Simulation summary

At the r2SCAN+rVV10 level, a surface O atom (bonded to Si, and to Hf of the adsorbate; 0.3 Å below the adsorbate-free surface's top heavy atom) beside the adsorbed product of the step O-Hf(NEtMe)3* + AcOH → O-Hf(NEtMe)2(OAc)* + HNEtMe (earlier: Hf(NEtMe)4 binds at O-H and loses NEtMe as HNEtMe) on SiO2(101) (α-cristobalite, single SiOH: 4.9 nm⁻²) (adsorbate coverage of 0.61 per nm²) (remark: the product may have lower forms) shows an O-Si bond distance of 1.59 angstrom and a substrate–adsorbate bond distance d(O–Hf) of 1.99 angstrom.